DFT results

With r2SCAN meta-GGA, we obtain for Pt$_{3}$Pd$_{2}$In (Fddd, #70) (at 7.5 GPa) a lattice constant a of 5.619 Å, a unit-cell parameter b of 7.814 Å, a lattice constant c of 16.72 Å, a ρ$_{calc}$ of 16.52 g/cm3, an average nearest-neighbor distance ⟨d$_{NN}$⟩ of 2.750 Å and a smallest first-neighbour distance of indium of 2.763 Å.
With DFT (PBEsol), we obtain for CuAlTe$_{2}$ (P4$_{2}$/m, #84) an average electron effective mass of 0.45 m_0.